{"compound": "Si(111):H", "system": "reaction SnCl4(g) + H* → SnCl3* + HCl(g) (exchange with a surface group; the two bonds swap partners) at a surface Si atom, simulation box cross-sectional area: 1.15 nm2", "method": "rev-vdW-DF2//r2SCAN+rVV10", "remark": "not checked against measurements", "reactant Ead (negative for exothermic adsorption) [eV]": -0.36}